DFT results

rev-vdW-DF2 predicts that CHCHCH* → C₂H₂* + CH* on Ni/Si-terminated NiSi(111) (remark: not checked against measurements) has a reaction energy (each species adsorbed separately) of 0.18 eV.

transition-state theory on PBEsol predicts that a single Ru adatom on one layer of pseudomorphic Ni on Cu(111) (remark: not checked against measurements; the added element's arrangement is assumed) has a rate per path of hopping in the easiest direction (25 °C) of 4.1e+10 s⁻¹ and a rate per path of hopping in the easiest direction (100 °C) of 9.6e+10 s⁻¹.

DD-RSH-CAM predicts that Ru_{Si} in 3C-SiC has an emission width at 300 K (electron capture at charge +1) of 0.36 eV.

r2SCAN+rVV10 predicts that the tetragonal polymorph of HfO₂ (P42/nmc) with cerium replacing 12.5% of the host cations (coherent with the (001) plane of the polar phase at +2% biaxial strain, in its own most stable orientation, one SQS supercell (Hf₂₈Ce₄O₆₄)) (remark: the tetragonal cell is distorted, and is tetragonal only on average) has a mean Bader charge of Ce of 2.41 e, a mean Bader charge of Hf of 2.72 e and a mean Bader charge of O of -1.34 e.

PBEsol ΔSCF on HSE06 geometries gives an Al atom (bonded to 3 O at 1.79 to 1.86 Å and 1 Al at 2.63 Å; 1.6 Å from the defect's centre; 4.7 Å into the amorphous Al2O3 from the interface) at an O vacancy (charge 0; 5.4 Å into the amorphous Al2O3 from the interface) in a stack of β-phase Ga₂O₃(-201) with an amorphous Al₂O₃ overlayer (remark: atoms' shifts narrowly missed their lab check; one small model of the interface; the glass has partly ordered; the frozen core made Al's shifts 12% off in test molecules) a core-level Al 2p binding-energy shift (relative to the same atom without the defect) of -1.14 eV, an initial-state part of the Al 2p shift (relative to the same atom without the defect) of -0.64 eV and a final-state (screening) part of the Al 2p shift (relative to the same atom without the defect) of -0.50 eV.

rev-vdW-DF2 gives SiClI adsorbed on the Co/Si termination of CoSi(100) a shortest bond from adsorbate Cl to surface Co of 2.43 Å, a shortest bond from adsorbate Si to surface Co of 2.28 Å, a shortest bond from adsorbate Si to surface Si of 2.54 Å, a shortest bond from adsorbate I to surface Co of 2.62 Å, a shortest bond from adsorbate I to surface Si of 2.92 Å and a Cl-Si bond length within the adsorbate of 2.29 Å.

LAK on r2SCAN geometries predicts that an O atom (bonded to 2 In and 1 Zn; to 2 In and 2 Zn without the defect; 2.80 Å from the defect) at an O vacancy holding one H (charge +1; as H on metal; the missing O was bonded to 3 In and 1 Zn; nearest metals Zn at 1.8 Å, In at 2.2 Å, In at 2.3 Å, In at 2.5 Å and In at 3.6 Å) in amorphous In-Ga-Zn oxide (In:Ga:Zn = 5:1:3) (remark: such values missed their lab check; a learned potential made the glass) has a quadrupole coupling C_Q of ¹⁷O of 4.63 MHz.

r2SCAN+rVV10 gives a C atom (in C6H13S; bonded to 2 H, C and S) of reacted HexSH (split into C6H13S (on Zr) and H (on O)) on surface-hydroxylated m-ZrO₂(-111) (4.5 OH_br/nm²) (adsorption density 0.75 nm⁻²) (remark: other products may be lower) a bond length C-H of 1.09 Å, a bond length C-C of 1.53 Å, a bond length C-S of 1.83 Å and a height above the adsorbate-free surface's top heavy atom of 2.3 Å.

DD-r2SCAN gives Co on Ga's site in wurtzite GaN in P63mc (in its lowest form at each charge) (remark: not checked against measurements) a relaxation volume (charge +1, Fermi level at the valence band top) of 0.0 Å³, a relaxation volume (charge +1, Fermi level at the conduction band bottom) of 6.0 Å³, a slope of the formation energy with tensile biaxial strain in the (001) plane (charge +1, Fermi level at the valence band top) of -29 meV/% and a slope of the formation energy with tensile strain under uniaxial stress along [100] (charge +1, Fermi level at the valence band top) of -10 meV/%.

scalar-relativistic Hartree-Fock gives a neutral N atom interacting with a neutral Fe atom in vacuum (zero of energy at infinitely separated atoms, lowest electronic state obtained) (remark: not checked against measurements) an interaction energy (0.9 Å apart) of 35.11 eV, an interaction energy (1 Å apart) of 21.85 eV, an interaction energy (1.1 Å apart) of 14.34 eV, an interaction energy (1.2 Å apart) of 9.317 eV, an interaction energy (1.3 Å apart) of 6.119 eV and an interaction energy (1.4 Å apart) of 4.113 eV.

ωB97M-V//ωB97X-D3(BJ) predicts that the gas-phase dissociation Mo(O)EtCl⁺ → MoEtCl⁺ + O (remark: not checked against measurements; unsure, as CCSD(T) disagrees) has a dissociation energy at 0 K of 6.27 eV.

harmonic transition-state theory on RPBE//rev-vdW-DF2 gives CCHC* → CCC* + H* on Si-terminated TiSi(210) (b < c < a) a log10 of the forward rate constant in s⁻¹ (200 °C) of -3.1, a log10 of the forward rate constant in s⁻¹ (300 °C) of -0.3, a log10 of the forward rate constant in s⁻¹ (400 °C) of 1.7 and a log10 of the backward rate constant in s⁻¹ (300 °C, per site at unit coverages) of 4.4.

r2SCAN gives a Ga atom (bonded to 4 O; 3.40 Å from the defect) (the lower in coupling of 2 such) at an O vacancy holding two H (charge 0; as two H on metals; the missing O was bonded to 3 Ga; nearest metals Ga at 1.9 Å, Ga at 2.0 Å, Ga at 2.4 Å, Ga at 3.3 Å and Ga at 3.4 Å) in non-crystalline Ga-Zn oxide of metal composition Ga:Zn = 2:1 (remark: such values missed their lab check; a learned potential made the glass; the sign means little, as η is near 1) a quadrupole coupling C_Q of ⁷¹Ga of 8.4 MHz and a field-gradient asymmetry η of 0.94.

r2SCAN+rVV10 predicts that the reaction Mo(cht)(CO)3 → Mo(cht)(CO)2* + CO (Mo(cht)(CO)3 = tricarbonyl(cycloheptatriene)molybdenum) at a full inhibitor layer of acetylacetone (enol) (bound by Hacac + OH* → C5H7O2* + H2O; 3.6 per nm²) on amorphous Al₂O₃ film surface with an areal OH density of 7.2/nm² (1.11 nm² supercell) (remark: not checked against measurements; a surface atom is drawn up, over an unknown barrier; an unconfirmed saddle; one patch of a glass that a learned potential made; the slab has a lower form) has a transition-state energy (relative to the separated reactants) of 2.02 eV, an activation barrier (from the adsorbed state) of 2.71 eV and a shift of the transition-state energy by the inhibitor (inhibited less uninhibited surface, each at its best site) of 1.83 eV.

scalar-relativistic CCSD(T) gives a neutral Rh atom interacting with a neutral Bi atom in vacuum (lowest state found, classical two-body scattering using the repulsive portion of V(R), COM collision energy) (remark: not checked against measurements) a momentum-transfer cross section (at 100 eV) of 5.77 Å² and a momentum-transfer cross section (at 300 eV) of 3.81 Å².

CCSD(T)//ωB97X-D3(BJ) predicts that the gas-phase reaction SiHCl₃ + (CH₃)₂NNH₂ → SiHCl₂NHN(CH₃)₂ + HCl has a reaction enthalpy at 298 K of 11.8 kJ/mol.